With r²SCAN, we obtain for the (100) surface of Ca2AuGa7 [P4mm] (ending in CaGa4 over CaAuGa3) a workfunction of 3.9 eV.
Calculations on Pb on Bi's site in LaBi3Te6 [P21/m] (site 2e at 0.6 0.25 0.15, in the growth that favours it most) with r2SCAN+rVV10 with HSE06 band edges yield an energy of defect formation with the Fermi level at the gap centre of 0.13 eV.